First-principles data

reconstructed NH$_{2}$-bearing α-cristobalite SiO$_{2}$(101) carrying 2.5 adsorbed HCl per nm², 1.63 nm² cell by r2SCAN+rVV10 (remark: the surface is metastable, as it has a lower form) => mean Bader charge before the modification, lifted surface N bonded to 2 H of the added atoms -1.60 e, post-modification mean Bader charge, lifted surface N bonded to 2 added H -1.14 e
an extra Mo atom in amorphous MgSiO3, charge +2, Fermi level at mid-gap, mean over cells' lowest sites by DD-PBE0 on r2SCAN geometries (remark: not checked against measurements; a learned potential made the glass; the glass settled further in some cells) => formation energy with μ_Mo set to the energy of an isolated Mo atom -3.40 eV
H-terminated Si(111) with 7.8 H per nm² replaced by Br, one impact of a neutral 25 eV Ar atom, incident along the normal, aimed at a point 0.1 Å from the highest Si atom, on a line that passes 0.10 Å from Br 2.2 Å above the top and 0.10 Å from Si at the top, slab at 0 K by r2SCAN molecular dynamics (remark: not checked against measurements; one trajectory, not a mean) => broken-bond count in the slab among the atoms that remain, after relaxation 4, new-bond count of the slab between retained atoms, after relaxing 9
zinc-blende SiGe in F-43m, Zn on Si's site, an ordered alloy, charge -1, spin 1/2, about Cs symmetry, nucleus: Ge with 4 Si at 2.40 to 2.41 Å, 3.89 Å from the atom with the most spin by PBEsol on HSE06 geometries (remark: probably depends on the cell's size) => spin density integrated over the atom's Voronoi cell 0.022 electrons
hydroxylated (0001) surface of hexagonal La$_{2}$O$_{3}$ with 10.0 OH groups per nm², C atom (in C9H24N3Zr; bonded to 2 H, N and C; one of 3 alike) of the adsorbed product of the step O-H* + Zr(NEtMe)4 → O-Zr(NEtMe)3* + HNEtMe, coverage 0.83 per nm² by r2SCAN ΔSCF on r2SCAN+rVV10 geometries (remark: its lab check passed, but had no case like this; one of several forms of this termination; the surface is metastable, as it has a lower form; the product may have lower forms; a little less sure, as it converged slowly) => C 1s core ionization energy (relative to the vacuum level of the surface with no adsorbate, calibrated using one experimental peak) 289.43 eV
bare Ge(100), with buckled dimers (p(2×2)), reaction InMe3 → InMe2* + Me* (dissociative adsorption), 1.28 nm² cell by HSE06-D3(BJ)//r2SCAN+rVV10 (remark: not checked against measurements) => reaction energy ΔE, separated reactants → product -2.52 eV, product energy referenced to the separated reactants, at the energetically preferred site found -2.54 eV
fluorinated ($\bar{1}$11)-oriented surface of monoclinic-phase HfO$_{2}$ with fluorine at 18.3 atoms per square nanometre, recoil ejection of HfF from the surface, kick along the outward normal to the group HfF as a whole with ligands that it shared with its neighbours, which has 3 Hf-O, 3 Hf-F and 1 F-Hf bonds to the surface and whose Hf lies 2.23 Å below the highest atom, 1.31 nm² cell at 0 K, one trajectory after a recoil of 22.28 eV by r2SCAN molecular dynamics => potential energy change at 12.83 fs 2.16 eV, potential energy change at 23.14 fs 3.65 eV, potential energy change at 36.39 fs 4.34 eV, potential energy change at 50.23 fs 5.90 eV, potential energy change at 65.19 fs 8.19 eV, potential energy change at 82.41 fs 9.83 eV
Pca2₁ HfO$_{2}$ with 12.5% Ce on the cation sites, (111) film at 0% biaxial strain, one quasi-random Hf28Ce4O64 cell, uniform polarization reversal through the tetragonal structure by LDA (remark: the same calculation in r2SCAN+rVV10 missed its lab check; real films switch at far lower fields) => intrinsic E$_{c}$ from the steepest slope of the path (forward) 13.2 MV/cm, E$_{c}$ (intrinsic, max. path slope, backward) 12.5 MV/cm
AsGa, gold substituting for gallium (AuGa), net spin 2 μB at charge 0 and 1 μB at charge -1 by DD-r2SCAN (remark: the spin is unsure; such barriers missed their lab check, and real ones can be far lower) => Marcus barrier for electron capture in charge state 0 1.49 eV, Marcus barrier for valence-band hole capture by the -1 charge state 0.28 eV
α-In$_{2}$Se$_{3}$-type In$_{2}$S$_{2}$Se QL, atomic order S-In-S-In-Se (bottom first), relaxed from a polar start, fourfold metal below and sixfold above by PBEsol (remark: not checked against measurements; another form is lower than the polar one) => E$_{v}$ vs. top-surface vacuum level -6.253 eV, energy of the conduction band bottom with the top-side vacuum level set to zero -5.740 eV
amorphous In-Ga-Zn oxide (In:Ga:Zn = 2:1:2), O atom (bonded to 2 Ga and 1 Zn; 2.75 Å from the defect) at an O vacancy holding one H (charge +1; as H on metal; the missing O was bonded to 1 In, 1 Ga and 1 Zn; nearest metals Ga at 1.7 Å, In at 2.3 Å, Zn at 2.4 Å, In at 3.3 Å and Zn at 3.3 Å) by r2SCAN (remark: such values missed their lab check; a learned potential made the glass) => ¹⁷O NMR quadrupolar coupling parameter C_Q 4.67 MHz, quadrupole asymmetry parameter η 0.43
the reaction CH2NCH2* → CH2NCH* + H* on Pt(111) by rev-vdW-DF2 => r(C···H) of the scissile bond in the transition structure 1.46 Å, ν‡ (magnitude of the imaginary frequency, fixed slab) 733 1/cm, Bader charge on the adsorbate in the transition state (net) 0.04 e, ZPE(TS) − ZPE(reactant state) -0.14 eV